{"compound": "LaRhGa", "space_group": "P63/mmc", "method": "PBEsol", "remark": "without LO-TO splitting", "highest zone-center phonon [cm-1]": 214}
{"compound": "Ca3Ni2Zn2Sb4", "space_group": "P-3m1", "system": "neutral point defect V_Sb (4-fold site), 33-atom cell, from the pure elements", "method": "PBEsol", "formation energy [eV]": 1.35}
{"compound": "W2Ir5Pt", "space_group": "Amm2", "system": "neutral point defect V_Pt, 32-atom cell, from the pure elements", "method": "r²SCAN", "formation energy [eV]": 1.88}
{"compound": "C49 TiSi2", "space_group": "Cmcm", "system": "point defect Pt_Si (12-fold site), 1 in 20", "method": "PBEsol", "substitution energy [eV]": 0.09}
{"compound": "SiC2N4", "space_group": "Pn-3m", "system": "point defect Be_C, 1 in 16", "method": "PBEsol+SOC", "net spin moment of the cell [μB]": 2, "largest spin moment on one atom [μB]": 0.548, "largest orbital moment on one atom, in size [μB]": 0.000}
{"compound": "LuScZrO5", "space_group": "Cmc21", "system": "neutral point defect V_Lu, 32-atom cell", "method": "r2SCAN+D3(BJ)", "net spin moment of the cell [μB]": 3, "largest spin moment on one atom [μB]": 0.752}
{"compound": "Ta5TiC5Si", "space_group": "Cm", "method": "PBEsol", "formation energy [eV/atom]": -0.58}
{"compound": "Nb8Mn(100) slab", "space_group": "I4/mmm", "system": "14.5 Å film", "method": "optB88-vdW", "remark": "doubtful: it includes the strain energy of another functional's geometry", "surface energy [J/m2]": 2.57}
{"compound": "CaAg3Ga3", "space_group": "P21/m", "method": "vdW-DF-C09", "density of states within about 0.4 eV of the Fermi level [states/eV per atom]": 0.362}
{"compound": "Ta2Se", "system": "neutral Ta vacancy (14-fold site) in a sheet, 54-atom cell", "method": "mBEEF", "density of states within about 0.4 eV of the Fermi level [states/eV per atom]": 0.560}
{"compound": "IrPd5", "space_group": "P-6m2", "method": "PET-MAD-S 1.6 (machine-learned potential)", "elastic constant C44 [GPa]": 40.40, "Poisson's ratio (Hill average)": 0.366, "longitudinal speed of sound in a polycrystal [km/s]": 4.426, "transverse speed of sound in a polycrystal [km/s]": 2.032, "elastic Debye temperature [K]": 277.6}
{"compound": "CoCuAu2In2", "space_group": "C2/m", "method": "PET-OMat-S (machine-learned potential)", "volume [Å³/atom]": 19.3}